Computed values

RbKAgP in Amm2, no. 38, Ba on the Rb site (Ba$_{Rb}$), substituted fraction x = 1/8 | r2SCAN | a-axis length 5.993 Å | lattice parameter b 10.06 Å | unit-cell parameter c 7.841 Å | average nearest-neighbor distance at the 15-coordinate dopant site 3.740 Å | volumetric strain based on volume per atom -0.876 %
Cu$_5$ZnO$_8$ in F$\bar{4}$3m, no. 216 | LDA | D(E) averaged from about 0.4 eV below to about 0.4 eV above E$_F$ 1.005 states/eV per atom | highest spin magnetic moment among all atomic sites 0.004 Bohr magnetons
SrMg6Sn2 in P4/mmm | r2SCAN | a-axis length 4.602 Å | unit-cell parameter c 10.96 Å
NbCoP in Pnma, (010) surface, 3.6 Å film | mBEEF (remark: doubtful: it includes the strain energy of another functional's geometry) | surface energy γ 2.39 J/m^2
M-type LuTaO4 in C2/c, S substituting for O (3-fold site), 1 in 16 | r2SCAN | ΔE$_{sub}$ 4.50 eV
SrCaNI in R-3m | r2SCAN | computed bandgap 2.50 eV
Nb$_3$W$_3$Ga$_2$ in R32, no. 155 | LAK | D(E) averaged from about 0.4 eV below to about 0.4 eV above E$_F$ 0.847 states/eV per atom
Sr$_2$RuGa$_3$ in P6$_3$/mmc, no. 194, (10$\bar{1}$0) face, 14.9 Å thick film | r2SCAN | D(E) averaged from about 0.2 eV below to about 0.2 eV above E$_F$ 0.558 states/eV per atom
tetragonal barium molybdate, Pb on the Mo site (Pb$_{Mo}$), substituted fraction x = 1/4 | HSE06 (remark: doubtful) | computed max. energy gap near E$_F$ 2.731 eV [measured: undoped BaMoO4 (scheelite, I41/a): optical gap = 4.47 eV (powder, ball-milled 30 min at 850 rpm, crystallite size 27 nm, UV-Vis absorption)]
PtNiCu$_2$ in I$\bar{4}$m2, no. 119, neutral Pt-site vacancy (V$_{Pt}$), 32-atom supercell, referenced to the pure elements | r2SCAN (remark: doubtful: the cells may be in different spin or electronic states, so their differences needn't come from the stated change) | E$_f$ 1.43 eV
calcium titanate-type magnesium aluminate, Te on the Al site (Te$_{Al}$), substituted fraction x = 1/12 | r2SCAN | ΔE$_{sub}$ 10.54 eV
TiIr in Cmcm, no. 63 | r2SCAN-L | D(E) averaged from about 0.4 eV below to about 0.4 eV above E$_F$ 0.785 states/eV per atom
SrNi$_3$Al$_2$ in P6/mmm, no. 191 | r2SCAN+SOC | D(E) averaged from about 0.4 eV below to about 0.4 eV above E$_F$ 0.419 states/eV per atom
TiPt3Se8 in P-3m1, neutral Se vacancy (site 2 of 4), 36-atom cell, from the pure elements | PET-MAD-S 1.6 (machine-learned potential) (remark: doubtful: it includes the strain energy of another functional's geometry) | E$_f$ 1.93 eV
W$_5$Mo$_7$ in P2/m, no. 10 | HSE12 | D(E) averaged from about 0.4 eV below to about 0.4 eV above E$_F$ 0.360 states/eV per atom
Sb2SSeTe in C2/m | r2SCAN+D4+SOC (remark: doubtful: it includes the strain energy of another functional's geometry) | formation energy from the elements -0.24 eV/atom
Al$_3$N$_2$As in P3m1, no. 156, neutral interstitial Li (Li$_{i}$), 36-site supercell | r2SCAN | D(E) averaged from about 0.4 eV below to about 0.4 eV above E$_F$ 0.096 states/eV per atom
NbMoN in P3m1, no. 156, Pb on the Nb site (Pb$_{Nb}$), substituted fraction x = 1/9 | SevenNet-l3i5 (machine-learned potential) | ΔE$_{sub}$ 1.94 eV
CaMg2Cu2, (010) film, about 9 Å thick (on the ordered crystal's own axes), with Hg for the outermost Mg | HSE06 | work function φ 3.28 eV
cubic Cs2NaAlF6 in Fm-3m, (110) surface, 9.1 Å film | r2SCAN | surface energy γ 0.43 J/m^2
SrOs$_2$O$_6$ in P$\bar{3}$1m, no. 162, (10$\bar{1}$1) face, 10.2 Å thick film | vdW-DF3-opt2 | work function φ 4.67 eV
zinc-blende InSb in F-43m, Ti substituting for In, 1 in 16 | r2SCAN | a-axis length 6.540 Å | average nearest-neighbor distance at the 4-coordinate dopant site 2.736 Å | volumetric strain based on volume per atom -0.839 %
SrMgIrGe2 in I-4m2, Sb substituting for Ge, 1 in 10 | vdW-DF2 | D(E) averaged from about 0.4 eV below to about 0.4 eV above E$_F$ 0.532 states/eV per atom
HfZr$_4$C$_4$N in I4/mmm, no. 139, (110) face, 4.6 Å thick film | r2SCAN | avg. NN distance r$_{NN}$ 2.196 Å | slab thickness d between the centres of the outermost atoms 2.265 Å | minimum atomic pair distance r$_{min}$ 2.081 Å
InAl2P3 in P3m1, neutral Al vacancy (site 1 of 4), 48-atom cell | r2SCAN+D3(BJ) (remark: doubtful: the moment doesn't fit the electron count, so bands are partly filled on this k-mesh) | net magnetic moment of the simulation cell (spin only) 1.667 Bohr magnetons | highest spin magnetic moment among all atomic sites 0.357 Bohr magnetons
WP2 in Cmc21, Ge substituting for W, 1 in 12 | TM | D(E) averaged from about 0.4 eV below to about 0.4 eV above E$_F$ 0.257 states/eV per atom
SrPtSb$_2$ in Cmcm, no. 63 | r2SCAN | D(E) averaged from about 0.4 eV below to about 0.4 eV above E$_F$ 0.349 states/eV per atom
LiMnF$_4$ in P2$_1$/c, no. 14, (010) face, 11.6 Å thick film | r2SCAN | IP 7.23 eV
PtCu3 in Pm-3m, Li substituting for Cu, 1 in 24 | HISS | D(E) averaged from about 0.4 eV below to about 0.4 eV above E$_F$ 0.227 states/eV per atom
L12 FePt$_3$, Mg on the Fe site (Mg$_{Fe}$), substituted fraction x = 1/8 | r2SCAN (remark: not the ground state) | ΔE$_{sub}$ -1.55 eV
Mg2C3 in C2/m | DD-r2SCANH | computed max. energy gap near E$_F$ 2.671 eV | computed occupied-unoccupied gap 2.671 eV
Ca$_2$CuO$_2$Cl$_2$ (calcium copper oxychloride) in I4/mmm, no. 139, (100) face, 5.7 Å thick film | r2SCAN | avg. NN distance r$_{NN}$ 2.301 Å | slab thickness d between the centres of the outermost atoms 4.007 Å | minimum atomic pair distance r$_{min}$ 1.893 Å